First-principles data

At the r2SCAN level, rhombohedral barium hexafluoroiridate(IV) [R3̄m, #166] (+3% strain along the [112̄0] axis, no transverse cell relaxation) (remark: doubtful) shows a ΔE vs. the undeformed cell of 2.416 meV per atom.

At the vdW-DF3-opt1 level, Hf2O3 [C2/m] (+1.5% uniaxial strain along [010]) shows a D(E) averaged from about 0.2 eV below to about 0.2 eV above EF of 0.363 states/eV per atom.

According to r2SCAN-L, monoclinic C₁₀H₁₀Br₄N₂Pt [C2/m, #12] (sheared by +4.5% between the [001] and [010] axes) has a calculated lowest direct bandgap of 0.656 eV.

At the HSE06 level, SrZnBiH [P3m1] shows a calculated lowest direct bandgap of 1.242 eV.